Simulation summary

Task: estimate the r²SCAN result for a neutral Se-site vacancy (VSe) in monoclinic LiBa3AlSb2Se2 (P2/m).
Answer: change in total supercell magnetisation on introducing a vacancy 0.96 μ_B

Task: estimate the r²SCAN result for a neutral O-site vacancy (VO) in monoclinic Cu16Ta9Nb6WO48 (C2).
Answer: change in total supercell magnetisation on introducing a vacancy 0.00 μ_B

Q: What does HSE06 give for a neutral O-site vacancy (VO) in cubic Mg6TiO8 (Fm-3m)?
A: The change in total supercell magnetisation on introducing a vacancy is 0.00 μ_B.

Q: What does r2SCAN+rVV10 give for a neutral Ag vacancy in Ag2HgSnSe2S2 (C2)?
A: The change in total supercell magnetisation on introducing a vacancy is 0.00 μ_B.

Q: What does r2SCAN+U give for a neutral O-site vacancy (VO) in orthorhombic Ni2SiO4 (Imma)?
A: The change in total supercell magnetisation on introducing a vacancy is 0.00 μ_B.

Q: What does r²SCAN give for a neutral O-site vacancy (VO) in pyrochlore Y2Ti2O7?
A: The change in total supercell magnetisation on introducing a vacancy is 0.00 μ_B.

Q: What does r²SCAN give for a neutral Zr-site vacancy (VZr) in triclinic YHf5Zr10O29F (P1)?
A: The change in total supercell magnetisation on introducing a vacancy is 0.00 μ_B.

Task: estimate the r²SCAN result for a neutral Hf-site vacancy (VHf) in cubic Hf4Pt4InSn3 (P-43m).
Answer: change in total supercell magnetisation on introducing a vacancy 0.00 μ_B

Q: What does r²SCAN give for a neutral W-site vacancy (VW) in triclinic W3SeF16 (P1)?
A: The change in total supercell magnetisation on introducing a vacancy is 0.00 μ_B.

Q: What does r2SCAN+rVV10 give for a neutral Ga-site vacancy (VGa) in CuAu-I ordered In0.5Ga0.5As?
A: The change in total supercell magnetisation on introducing a vacancy is 0.00 μ_B.

Q: What does r²SCAN give for a neutral O-site vacancy (VO) in orthorhombic NaSr5Zn6O12 (Pmn21)?
A: The change in total supercell magnetisation on introducing a vacancy is -1.09 μ_B.

Task: estimate the PBEsol result for a neutral Pt vacancy in ScPt7 (Fm-3m).
Answer: change in total supercell magnetisation on introducing a vacancy 0.00 μ_B

Task: estimate the r²SCAN result for a neutral Ni vacancy in Ni2Zn3 (I4/mmm).
Answer: change in total supercell magnetisation on introducing a vacancy 0.00 μ_B

Task: estimate the HSE06 result for a neutral O vacancy in In2(TeO3)3 (P63/m).
Answer: change in total supercell magnetisation on introducing a vacancy 0.00 μ_B

Q: What does r²SCAN give for a neutral S-site vacancy (VS) in orthorhombic Ca25NiS24 (Immm)?
A: The change in total supercell magnetisation on introducing a vacancy is 0.00 μ_B.

Task: estimate the r²SCAN result for a neutral O-site vacancy (VO) in tetragonal Cu2W4O11Te2 (I4/mmm).
Answer: change in total supercell magnetisation on introducing a vacancy 0.00 μ_B